When Ac8Y7TmO24 (P-1) is calculated with r²SCAN, the lowest optical phonon frequency at Γ is 36 cm^-1 and the average frequency of the IR-active modes is 115 cm^-1.
When WScC2 (P6_3/mmc) (wavelength: 633, thickness: 10) is calculated with r²SCAN, the lowest plasma energy ħω_p over all polarisations is 3.45 eV, the ratio of the second-largest to the largest principal plasma energy is 1, the R at 633 nm is 39 %, the localized surface plasmon resonance quality factor −ε_1/ε_2 at 633 nm is 0.00, the CIELAB lightness is 66 and the a* value is 10.